Calculated properties

Formula & Symmetry & System & Method & Remark & Result \\
\hline
surface-fluorinated rutile-type SnO$_{2}$(110) with an areal F density of 9.3 nm⁻² & - & reaction Sn* + 4 F* + NH3(g) → Sn vacancy + SnF3(NH2)(g) + HF(g) at a top Sn atom (originally bonded to 5 O and 1 F), periodic surface cell, 1.29 nm² in area & HSE06-D3(BJ)//r2SCAN+rVV10 & r2SCAN+rVV10 missed its lab check on which materials etch; sensitive to the slab's thickness & energy of the overall reaction per atom removed 5.97 eV \\
amorphous ternary oxide containing gallium and zinc in a mole ratio of 5 to 1 & - & O atom (bonded to 2 Ga and 1 Zn; 2.76 Å from the defect) at an O vacancy with one H 2.0 Å away (charge -1; as H on metal; the missing O was bonded to 3 Ga; the metals nearest to the vacant site are Ga at 1.2 Å, Ga at 1.5 Å, Ga at 2.9 Å, Ga at 3.3 Å and Ga at 3.5 Å) & LAK on r2SCAN geometries & such values missed their lab check; a learned potential made the glass; metals trap two of the electrons; includes a lasting rearrangement of the glass & nuclear quadrupole coupling constant C_Q of ¹⁷O -5.32 MHz \\
wurtzite GaN & P6$_{3}$mc, hexagonal & Be–F complex (Be$_{Ga}$–F$_{N}$), total spin moment of 1 μB in the 0 charge state and 0 μB in the -1 charge state & HSE06 + one-dimensional multiphonon theory & one charge is never the lowest (negative U); other routes probably dominate; such values missed their lab check badly, and real capture can be far faster & σ$_{p}$(T = 300 K) for direct multiphonon capture of a hole at a defect of charge -1 4.3e-21 cm²; σ$_{p}$(T = 150 K) for direct multiphonon capture of a hole at a defect of charge -1 3.4e-22 cm²; σ$_{p}$(T = 450 K) for direct multiphonon capture of a hole at a defect of charge -1 4.5e-20 cm²; nonradiative hole capture coefficient at 300 K, direct multiphonon emission, for a centre initially in charge state -1 4.3e-14 cm³/s; E$_{a}$(σ$_{p}$) near 300 K, q = -1 before capture 0.13 eV \\
H-covered In0.5Ga0.5P(001)-2×2 & - & band of the P-H stretch of PH bonded to Ga, In and P (one mode per cell) at the reacting site before the step PH3(g) + H* → PH2* + H2(g) (at a surface P atom; with one H on each dimer), 1.3 nm² cell & PBEsol & not checked against measurements & infrared intensity per cell for polarization perpendicular to the surface 1.4 km/mol \\
gas-phase dissociative electron attachment e⁻ + Mg(NH2)(NHtBu) → Mg(NHtBu) + NH2⁻ & - & - & PBE0-D3(BJ)//ωB97X-D3(BJ) & not checked against measurements & thermochemical threshold E$_{th}$(0 K) 2.85 eV \\
gas-phase ligand-exchange reaction GaF$_{3}$ + SiCl$_{4}$ → GaClF$_{2}$ + SiCl$_{3}$F & - & - & transition-state theory with Eckart tunneling on PW6B95-D3(BJ)//ωB97X-D3(BJ) & not checked against measurements; overstated, as the saddle lies below the reactants & log10 of the bimolecular rate constant in cm³/(molecule·s) at 100 °C (high-pressure limit) -12.9; log10 of the bimolecular rate constant in cm³/(molecule·s) at 200 °C (high-pressure limit) -13.1; log10 of the bimolecular rate constant in cm³/(molecule·s) at 300 °C (high-pressure limit) -13.3; log10 of the bimolecular rate constant in cm³/(molecule·s) at 400 °C (high-pressure limit) -13.4 \\
gas-phase Fe(CO)$_{2}$(NO) fragmentation yielding Fe(CO)(NO) and CO & - & - & CCSD(T)//ωB97X-D3(BJ) & not checked against measurements; some of this molecule's thresholds have a large triples correction & bond strength (BDE, 0 K) 1.37 eV \\
COOH adsorbed on Ru(0001) precovered with 2.9 CH2CHCH2 per nm² & - & 1.02 nm² cell & rev-vdW-DF2 & - & smallest bond length between O of the adsorbate and Ru of the surface 2.19 Å; smallest bond length between C of the adsorbate and Ru of the surface 2.02 Å; max. O-C bond length (adsorbate) 1.36 Å; oxygen–hydrogen bond length in the adsorbate 0.98 Å \\
hexagonal La$_{2}$O$_{3}$ & - & O–O complex (O$_{i}$–O$_{i}$), charge -1, spin 1/2, about C1 symmetry, nucleus: La with 8 O at 2.34 to 2.87 Å, 2.71 Å from the atom with the most spin & r2SCAN on HSE06 geometries & this charge is never the stable one; the isotropic part lacks core polarization & isotropic part of the ¹³⁹La hyperfine tensor -18.1 MHz; ¹³⁹La dipolar hyperfine term A$_{dip}$ (A∥ = A$_{iso}$ + 2A_dip) 2.07 MHz \\
Mo((CH$_{3}$)$_{3}$CN)2Cl$_{2}$* → Mo((CH$_{3}$)$_{3}$CN)Cl$_{2}$* + (CH$_{3}$)$_{3}$CN* on Mo(110) with 11.4 Si nm⁻² preadsorbed & - & slab area 1.75 × 10⁻¹⁴ cm² per cell & harmonic transition-state theory on r2SCAN+rVV10//rev-vdW-DF2 & the same calculation in rev-vdW-DF2 missed its lab check on clean surfaces' barriers; the barrier may be too high, as the path starts above the reactants' lowest state; the surface itself rearranges; may be too fast, as any rise to the separated fragments isn't counted & log10 γ at 300 °C, γ = reaction probability per gas-surface collision 0.0 \\
clean InP (110) facet & - & neutral Al atom on In's site, slab model with a 1.47 nm² lateral cell & r2SCAN+rVV10 & this method missed its lab check & E$_{seg}$(6→surface), negative = favourable 0.28 eV; E$_{seg}$ (layer 6 → layer 2), negative if favorable -0.03 eV; E$_{seg}$ (layer 6 → layer 3), negative if favorable 0.00 eV; segregation energy from layer 6 to layer 4, negative if favorable -0.01 eV \\
monoclinic ZrO$_{2}$ & - & Ru dopant on a Zr site (Ru$_{Zr}$), charge +2, spin 1, about C1 symmetry, nucleus: Ru with 7 O at 1.84 to 2.15 Å, part of the defect and with the most spin & PBEsol on HSE06 geometries & not checked against measurements; the ground state is unsure & ¹⁰¹Ru quadrupole coupling constant C$_{Q}$ 110 MHz \\
ZrSi$_{2}$ & Cmcm, orthorhombic & S bound to the Zr vacancy, S with 2 Si and 5 Zr neighbours, host Si off its lattice sites, vacancy formation included, μ_S from S$_{2}$ gas, μ_Zr from elemental Zr & r2SCAN+rVV10 on rescaled r2SCAN geometries & not checked against measurements & solution energy E$_{sol}$ excluding zero-point energy 3.72 eV; ΔE$_{sol}$ (with r2SCAN ZPE correction) 3.74 eV \\
MoC & P-6m2 & interstitial Be & r²SCAN & not checked against measurements & heat of solution of Be from bulk beryllium 0.40 eV \\
CoH(PF$_{3}$)$_{4}$* → Co(PF$_{3}$)$_{4}$* + H* on Si-precovered Co/Si-terminated CoSi(100) (12.8 Si/nm²) & - & slab area 1.56 × 10⁻¹⁴ cm² per cell & rev-vdW-DF2 & this method puts whole depositions too far uphill & reaction energy E$_{rxn}$, non-interacting separate adsorbates -0.97 eV \\
amorphous In-Ga oxide (In:Ga = 1:2) & - & Ga atom (neighbours O at 1.86, 1.93, 2.05 and 2.11 Å; H at 1.56 Å; nearest metal Ga at 3.02 Å; 1.56 Å from the defect) at an O vacancy holding one H (charge -1; as H on metal; the missing O was bonded to 1 In and 2 Ga; nearest metals Ga at 1.6 Å, In at 1.7 Å, Ga at 2.1 Å, Ga at 3.2 Å and Ga at 3.8 Å) & HSE06 on r2SCAN geometries & such values missed their lab check; a learned potential made the glass; metals trap two of the electrons, and in HSE06 such forms are almost never as stable as charge +1 & ⁷¹Ga QCC (C_Q) -34.0 MHz; electric field gradient asymmetry parameter 0.14 \\